According to G0W0 from r2SCAN, Rb3TaS4 [I-43m, No. 217] has a calculated difference between the direct and fundamental G0W0 band gaps without excitonic effects of 0.00 eV.

At the G0W0 from r2SCAN level, NaYSi2O6 [P21/c, No. 14] shows a calculated difference between the direct and fundamental G0W0 band gaps without excitonic effects of 0.00 eV.